{"compound": "AgNi(SO4)F", "space_group": "P-1", "method": "r2SCAN+U", "minimum sulfur–oxygen bond distance d_min [Å]": 1.48, "minimum nickel–fluorine bond distance d_min [Å]": 1.93, "minimum silver–fluorine bond distance d_min [Å]": 2.30}
{"compound": "MgSe2", "space_group": "C2/m", "method": "r2SCAN+rVV10", "dNN(Se–Se) [Å]": 2.38, "minimum magnesium–selenium bond distance d_min [Å]": 2.71}
{"compound": "Ba3MgSb2O9", "space_group": "P-3m1", "method": "r2SCAN", "minimum antimony–oxygen bond distance d_min [Å]": 1.95, "minimum magnesium–oxygen bond distance d_min [Å]": 2.12, "minimum barium–oxygen bond distance d_min [Å]": 2.86}
{"compound": "YAlIrO6", "space_group": "P-31c", "method": "r2SCAN", "minimum aluminum–oxygen bond distance d_min [Å]": 1.90, "minimum iridium–oxygen bond distance d_min [Å]": 1.93, "minimum yttrium–oxygen bond distance d_min [Å]": 2.29}
{"compound": "Mn2HfS4", "space_group": "P4122", "method": "r2SCAN", "minimum manganese–sulfur bond distance d_min [Å]": 2.38, "minimum hafnium–sulfur bond distance d_min [Å]": 2.49}
{"compound": "K3HgPb4", "space_group": "Pmmn", "method": "r2SCAN", "minimum mercury–lead bond distance d_min [Å]": 3.03, "minimum potassium–mercury bond distance d_min [Å]": 3.39}
{"compound": "SrGaSi", "space_group": "P-6m2", "method": "r2SCAN", "minimum gallium–silicon bond distance d_min [Å]": 2.41, "minimum strontium–gallium bond distance d_min [Å]": 3.38}
{"compound": "Ti6FeZn2", "space_group": "P-62m", "method": "r2SCAN", "minimum titanium–iron bond distance d_min [Å]": 2.40, "minimum titanium–zinc bond distance d_min [Å]": 2.73}
{"compound": "Y3Te2S", "space_group": "C2/m", "method": "r2SCAN+rVV10", "minimum yttrium–sulfur bond distance d_min [Å]": 2.74, "minimum yttrium–tellurium bond distance d_min [Å]": 2.98}
{"compound": "Y2Sc6Zr", "space_group": "P6/mmm", "method": "r2SCAN", "dNN(Sc–Sc) [Å]": 2.96, "dNN(Y–Y) [Å]": 3.25, "dNN(Zr–Zr) [Å]": 3.25}
{"compound": "Rb2UI2Cl4", "space_group": "I4/mmm", "method": "r2SCAN+U", "minimum uranium–chlorine bond distance d_min [Å]": 2.60, "minimum uranium–iodine bond distance d_min [Å]": 3.07, "minimum rubidium–iodine bond distance d_min [Å]": 3.84}
{"compound": "WCrB2", "space_group": "I-4m2", "method": "r2SCAN", "dNN(B–B) [Å]": 1.84, "minimum chromium–boron bond distance d_min [Å]": 2.20, "minimum tungsten–boron bond distance d_min [Å]": 2.29}
{"compound": "LaRhIrGe2", "space_group": "I-4m2", "method": "r2SCAN", "minimum iridium–germanium bond distance d_min [Å]": 2.47, "minimum rhodium–germanium bond distance d_min [Å]": 2.47, "minimum lanthanum–germanium bond distance d_min [Å]": 3.26}
{"compound": "C26H34Ag2N10O6", "space_group": "P-1", "method": "r2SCAN+rVV10", "minimum silver–oxygen bond distance d_min [Å]": 2.27}
{"compound": "ScZrCo10", "space_group": "Pmmm", "method": "r2SCAN", "dNN(Co–Co) [Å]": 2.38, "minimum scandium–cobalt bond distance d_min [Å]": 2.74, "minimum zirconium–cobalt bond distance d_min [Å]": 2.76}
{"compound": "Sc2CoGeSi", "space_group": "C2/m", "method": "r2SCAN", "minimum cobalt–silicon bond distance d_min [Å]": 2.26, "minimum cobalt–germanium bond distance d_min [Å]": 2.47, "minimum scandium–silicon bond distance d_min [Å]": 2.71, "minimum scandium–germanium bond distance d_min [Å]": 2.73}
{"compound": "PdTe2Se2", "space_group": "C2/m", "method": "r2SCAN+rVV10", "minimum tellurium–selenium bond distance d_min [Å]": 2.48, "minimum palladium–selenium bond distance d_min [Å]": 2.53}
{"compound": "CaPdVO5", "space_group": "P-1", "method": "r2SCAN", "minimum vanadium–oxygen bond distance d_min [Å]": 1.67, "minimum palladium–oxygen bond distance d_min [Å]": 1.89, "minimum calcium–oxygen bond distance d_min [Å]": 2.32}
{"compound": "CsCoNpSe3", "space_group": "Cmcm", "method": "r2SCAN+rVV10", "minimum cobalt–selenium bond distance d_min [Å]": 2.40, "minimum neptunium–selenium bond distance d_min [Å]": 2.82, "minimum cesium–selenium bond distance d_min [Å]": 3.56}
{"compound": "PdPtGa", "space_group": "Pnma", "method": "r2SCAN", "minimum platinum–gallium bond distance d_min [Å]": 2.54, "minimum palladium–gallium bond distance d_min [Å]": 2.58}
{"compound": "MgTi2Ir2", "space_group": "P4/mbm", "method": "r2SCAN", "minimum titanium–iridium bond distance d_min [Å]": 2.61, "minimum magnesium–iridium bond distance d_min [Å]": 2.87}
{"compound": "LaPd6Au6", "space_group": "Immm", "method": "r2SCAN", "dNN(Pd–Pd) [Å]": 2.70, "minimum palladium–gold bond distance d_min [Å]": 2.71, "minimum lanthanum–gold bond distance d_min [Å]": 3.12}
{"compound": "MgZrCoNi", "space_group": "F-43m", "method": "r2SCAN", "minimum magnesium–cobalt bond distance d_min [Å]": 2.70, "minimum magnesium–nickel bond distance d_min [Å]": 2.70, "minimum zirconium–cobalt bond distance d_min [Å]": 2.70}
{"compound": "Rb3Ag2Br7", "space_group": "I4/mmm", "method": "r2SCAN+rVV10", "minimum silver–bromine bond distance d_min [Å]": 2.66, "minimum rubidium–bromine bond distance d_min [Å]": 3.38}